Calculated properties

formula & space group & system & method & remark & result \\
\hline
Fe6Co & R-3 & (11-20) surface, 15.7 Å film & PBEsol & - & mean distance to the nearest neighbour 2.390 Å; distance between the film's outermost nuclei 14.74 Å; shortest distance between two atoms 2.305 Å \\
Hf$_3$ZrN$_2$ & C2/m & C atom occupying a N lattice site (C$_{\mathrm{N}}$) (next to 4 Hf and 2 Zr), 1 in 12 & SOGGA & doubtful: it includes the strain energy of another functional's geometry & substitution energy 2.11 eV \\
(11$\bar{2}$0) Y$_2$TeS surface & R3m & 4.0 Å film & HSE06 & - & density of states within about 0.2 eV of the Fermi level 0.607 states/eV per atom \\
TaSeS & Pm & - & r2SCAN+D3(BJ) & doubtful: the cells may differ in a second way, such as a distortion that only some of them made, so their differences needn't come from the stated change & density of states within about 0.4 eV of the Fermi level 0.493 states/eV per atom; energy of mixing from TaSe2 and TaS2 in the R3m structure -2.084 meV/atom \\
W$_3$P$_2$N & P$\bar{6}$2c & - & SevenNet-l3i5 (machine-learned potential) & - & energy of formation -0.19 eV/atom \\
CaLaIrZn & C2 & - & r2SCAN & - & lattice constant a 4.181 Å; lattice constant b 11.38 Å; lattice constant c 4.135 Å; density 7.370 g/cm³; mean distance to the nearest neighbour 2.824 Å; mean distance from La to its 7 nearest neighbours 3.100 Å \\
(100) PbTe$_2$ surface & I4/mcm & 10.3 Å film & r2SCAN & - & ionization energy 4.77 eV \\
MoCuAl4 & P4/mmm & (101) surface, 16.9 Å film & vdW-DF3-opt1 & doubtful: it includes the strain energy of another functional's geometry & surface energy 1.47 J/m2 \\
Zr$_3$AlN$_2$ & P6$_3$/mmc & Sn atom occupying a Zr lattice site (Sn$_{\mathrm{Zr}}$) (6-fold site), 1 in 24 & optPBE-vdW & doubtful: the cell's symmetry or starting geometry may have kept it from a lower structure & substitution energy 6.68 eV \\
In4PAs3 & Cm & (010) surface, 6.4 Å film & PBEsol & - & electron affinity 4.59 eV \\
(11$\bar{2}$0) KLuO$_2$ surface & P6$_3$/mmc & 5.0 Å film & r2SCAN+D3(BJ)-ATM & - & calculated smallest direct gap 1.914 eV \\
Zr$_4$C$_3$O & Cmmm & F atom occupying an O lattice site (F$_{\mathrm{O}}$), 1 in 4 & WC & - & density of states within about 0.4 eV of the Fermi level 0.266 states/eV per atom \\
(001) Te surface & Pm$\bar{3}$m & 9.5 Å film & r2SCAN+D3(BJ)+SOC & doubtful: the cells may differ in a second way, such as a distortion that only some of them made, so their differences needn't come from the stated change & surface energy 0.30 J/m2 \\
(0001) Pd$_3$AuBi$_6$Sb$_2$ surface & R$\bar{3}$ & 7.9 Å film & MS-B86bl & doubtful: the cells may differ in a second way, such as a distortion that only some of them made, so their differences needn't come from the stated change & density of states within about 0.2 eV of the Fermi level 0.499 states/eV per atom \\
(110) Zr$_5$TiZn$_4$ surface & P4/mmm & 9.2 Å film & optB88-vdW & - & density of states within about 0.2 eV of the Fermi level 0.994 states/eV per atom \\
IrPdPtAgO$_6$ & R3 & - & r2SCAN & - & energy of formation -0.42 eV/atom \\
Sc4Pd2Al & R-3m & (0001) surface, 22.0 Å film & r2SCAN & - & work function 2.71 eV \\
MgPtAgGa & F$\bar{4}$3m & In atom occupying a Mg lattice site (In$_{\mathrm{Mg}}$), 1 in 8 & HSE06 & - & density of states within about 0.4 eV of the Fermi level 0.275 states/eV per atom \\
TaRu$_2$Fe & Fm$\bar{3}$m & neutral antisite Fe on the Ta sublattice (Fe$_{\mathrm{Ta}}$), 32-atom cell & r2SCAN & doubtful: two programs disagree under PBEsol & density of states within about 0.4 eV of the Fermi level 0.436 states/eV per atom \\
LaIr & P63/mmc & (10-10) surface, 3.8 Å film & r2SCAN+SOC & - & surface energy 1.11 J/m2 \\
ZrNi2Si2 & I4/mmm & As substituting for Ni, 1 in 10 & PBEsol & - & substitution energy 2.68 eV \\
Fe$_2$Pt$_9$Zn & P4/mmm & neutral antisite Fe on the Pt sublattice (Fe$_{\mathrm{Pt}}$) (site 1 of 4), 48-atom cell & PBEsol & - & density of states within about 0.4 eV of the Fermi level 0.897 states/eV per atom; spin polarisation near the Fermi level -23.90 %; net spin moment of the cell 37.49 μB; largest spin moment on one atom 3.255 μB \\
Ni$_9$CuSi$_2$ & P4/mmm & - & r2SCAN & - & density of states within about 0.4 eV of the Fermi level 0.774 states/eV per atom; spin polarisation near the Fermi level -46.20 %; largest spin moment on one atom 0.602 μB \\
SnGeSb$_4$Te$_8$ & C2/m & free-standing 2D crystal, 2 layers & LDA & - & ionization energy 4.70 eV \\